First-principles data

| Formula | System | Functional | Remark | Quadrupole coupling C_Q of ¹¹⁵In [MHz] |
|---|---|---|---|---|
| amorphous InGaZnO4 (cooled at 3 K/ps) | In atom (bonded to 5 O at 2.01 to 2.35 Å), defect-free, quenched sample 7 | LAK on r2SCAN geometries | such values missed their lab check, which had only other elements; a learned potential made the glass | -315 |